First-principles data

| Formula | Space group | System | Theory | Remark | Result |
|---|---|---|---|---|---|
| low-density amorphous InGaZnO<sub>4</sub> (4.75 g/cm³) | - | O atom (bonded to 1 In, 2 Ga and 1 Zn at 1.83 to 2.35 Å), pristine structure from quench run 7 | DFT (r2SCAN) | such values missed their lab check; a learned potential made the glass | NQCC C_Q for ¹⁷O -3.76 MHz; asymmetry parameter of the nuclear quadrupole interaction 0.27 |
| Ru | Fm-3m | Rh on Ru's site at the coherent twin boundary on (111) | RPBE on r2SCAN geometries | not checked against measurements | E<sub>seg</sub> at the site nearest the fault plane, negative for binding 0.143 eV; E<sub>seg</sub> at the most stable site near the fault, negative for binding -0.023 eV |
| a-GaZnO (Ga:Zn = 1:2) | - | O atom (bonded to 2 Ga and 1 Zn; 1.95 Å from the defect) at interstitial H (charge -1; as a hydroxyl; nearest metals Zn at 2.5 Å, Zn at 2.7 Å, Zn at 2.8 Å, Ga at 2.9 Å and Ga at 3.0 Å) | DFT (r2SCAN) | such values missed their lab check; a learned potential made the glass; it may ionize in a larger cell; metals trap two of the electrons, and in HSE06 such forms are almost never as stable as charge +1 | NQCC C_Q for ¹⁷O 3.55 MHz; asymmetry parameter of the nuclear quadrupole interaction 0.22 |
| a-InGaO (In:Ga = 1:1) | - | In atom (bonded to 5 O; 2.80 Å from the defect) at interstitial H (charge -1; as H on metal; nearest metals In at 1.8 Å, Ga at 2.7 Å, In at 2.8 Å, Ga at 2.9 Å and Ga at 3.1 Å) | LAK on r2SCAN geometries | such values missed their lab check, which had only other elements; a learned potential made the glass; usually not the lowest form at this charge | ¹¹⁵In nuclear quadrupole coupling constant (C_Q) 258 MHz |
| N dangling bond (back-bonded to two Si atoms) with added H near the Si<sub>3</sub>N<sub>4</sub>/Si(001) interface | - | distance from interface 2 into the amorphous Si<sub>3</sub>N<sub>4</sub>: 1.4 Å | DFT (r2SCAN) | one site in one model; shallow levels aren't counted; a lower structure may be missing | stable charge state throughout the Si band gap 0.00 e |
| adlayer of (CH<sub>3</sub>)<sub>3</sub>CN on the Al-terminated (110) surface of Al<sub>3</sub>Ta | - | 1.4 nm² surface supercell | rev-vdW-DF2 | - | work function at a coverage of 2.9 per nm² 3.10 eV; work function at a coverage of 3.6 per nm² 2.98 eV; work function at a coverage of 4.3 per nm² 3.02 eV; q<sub>Bader</sub> per adsorbate (average, 4.3 nm⁻²) -1.54 e |
| shorted SrRuO<sub>3</sub>(001)/BaTiO<sub>3</sub>(001)/SrRuO<sub>3</sub>(001) MFM stack (tetragonal P4mm ferroelectric, RuO<sub>2</sub> electrode termination) | - | 25 cation planes thick, ending in BaO, cubic perovskite SrRuO3 strained to fit the film, abrupt single-domain model, at the interface that the polarization points toward | r2SCAN+rVV10 | not checked against measurements | interfacial Ba–Ru contact density (Ba in the film, Ru in the electrode) 25.4 per nm²; minimum distance between Ba in the film and Ru in the electrode 3.41 angstrom; mean separation of film Ba and electrode Ru atoms in contact across the interface 3.41 angstrom; interfacial Ba–Sr contact density (Ba in the film, Sr in the electrode) 6.4 per nm²; minimum distance between Ba in the film and Sr in the electrode 3.92 angstrom; mean separation of film Ba and electrode Sr atoms in contact across the interface 3.92 angstrom |
| V_O–N complex near the a-Al<sub>2</sub>O<sub>3</sub>/bixbyite In<sub>2</sub>O<sub>3</sub>(001) interface | - | site in bixbyite In<sub>2</sub>O<sub>3</sub>, depth 4.7 Å, origin at interface 1 | hybrid DFT (HSE06) | one site in one model; not checked against measurements | energy of the passivation reaction (products minus reactants), with the atomic chemical potential set by N<sub>2</sub> molecules and E<sub>F</sub> at the centre of the gap of bixbyite In<sub>2</sub>O<sub>3</sub> 3.13 eV; passivation reaction energy (negative if exothermic) from NH3, releasing 3/2 H2 (Fermi level at mid-gap of bixbyite In2O3) 4.25 eV |
| solid Ga(CH2tBu)2(acac) (CH2tBu has SMILES CC(C)(C)[CH2-]) | - | molecular crystal, sp. gr. P-1, Z(primitive) = 2, assumed isotypic with the In analogue | rev-vdW-DF2 | this method missed its lab check on differences between like compounds; this functional's sublimation energies depend on the pseudopotentials | static sublimation energy without vibrational contributions 108.9 kJ mol⁻¹; Δ<sub>sub</sub>H at 298 K (approximated by static Δ<sub>sub</sub>E − 2RT) 103.9 kJ mol⁻¹; energy cost of breaking up the lattice into free molecules without geometry relaxation 112.0 kJ mol⁻¹; intramolecular energy change on going from the crystal conformation to the relaxed gas-phase conformation -3.1 kJ mol⁻¹ |
| V_O defect in amorphous In-Ga-Zn oxide, In/Ga/Zn = 3/1/1 | - | 168-atom model no. 1 | HISS + transition-state theory with r2SCAN prefactors | a learned potential made the glass; not checked against measurements | log D (base 10, D in cm²/s) for the +2 charge state at 100 °C -23.7; log D (base 10, D in cm²/s) for the +2 charge state at 200 °C -18.7; log D (base 10, D in cm²/s) for the +2 charge state at 300 °C -15.4; log D (base 10, D in cm²/s) for the +2 charge state at 400 °C -13.1 |
| otherwise H-covered Al0.25Ga0.75N(0001) | - | reaction Mg(C5H5)2(g) + NH2* → NH(MgC5H5)* + C5H6(g) (exchange with a surface group; the two bonds swap partners) at a surface Ga atom, H on three top atoms in four, a neighbouring Ga bears H, 1.04 nm² cell | r2SCAN+rVV10 | not checked against measurements; a higher saddle may lie on the way; one random arrangement of the alloy; the saddle covers only a later part of the step; the surface rearranged as it relaxed | activation barrier from the start of the path 2.08 eV; ΔE<sub>TS</sub> with reactants at infinite separation as reference 0.30 eV; backward barrier from the adsorbed products 0.60 eV |
| zinc blende InP | - | Ga substituting for P, net magnetization 2 μB (q = 0), 1 μB (q = -1) | hybrid DFT (HSE06) | the spin is unsure | offset ΔQ of the potential energy curve minima for charge states 0 and -1 3.11 amu^½ Å; maximum ionic displacement between the 0 and -1 charge states 0.14 angstrom |
| amorphous Al<sub>2</sub>O<sub>3</sub> film surface with an areal OH density of 7.2/nm² | - | reaction O-H* + MoO2Cl2 → O-MoO2Cl* + HCl at a full inhibitor layer of tris(dimethylamino)(methyl)silane (bound by SiMe(NMe2)3 + H* → SiC5H15N2* + C2H7N; 1.8 per nm²), less one molecule per cell,, surface cell area 1.11 nm², p = 10 Pa | transition-state theory on HSE06-D3(BJ)//r2SCAN+rVV10 | not checked against measurements; one patch of a glass that a learned potential made; other bonds change too; the slab has a lower form; with estimated vibrations | log10(net TOF / s⁻¹) at 250 °C, without competing reactions 4.2; log10(net TOF / s⁻¹) at 400 °C, without competing reactions 4.2; log10(net TOF / s⁻¹) at 550 °C, without competing reactions 4.1 |
| hexagonal La<sub>2</sub>O<sub>3</sub> | #164 | interstitial N | DFT (r2SCAN) | - | Q<sub>Bader</sub>(N), q = +3 0.40 e; Q<sub>Bader</sub>(N), q = +2 0.10 e; Q<sub>Bader</sub>(N), q = +1 -0.18 e; Q<sub>Bader</sub>(N), q = 0 -0.59 e; Q<sub>Bader</sub>(N), q = -1 -0.98 e |
| gaseous Re(OH)2⁺ | - | triplet, cation of: dihydroxorhenium | ωB97M-V//ωB97X-D3(BJ) | the singlet is spin-contaminated, so the true gap is probably about twice this; a ground state's spin is unsure | singlet–triplet electronic energy gap (E<sub>S</sub> − E<sub>T</sub>) 0.22 eV |
| Heusler YAu<sub>2</sub>In | - | r2SCAN-relaxed structure | PBEsol + Boltzmann transport with a constant mean free path | the same calculation in r2SCAN missed its lab check; the mean Hall coefficient's sign depends on the scattering that is assumed | apparent carrier concentration from the magnitude of the mean Hall coefficient at 295 K 3.78 ×10²² cm⁻³; Hall-effect mobility at 295 K per nm of carrier mean free path 1.43 cm²/(V s) |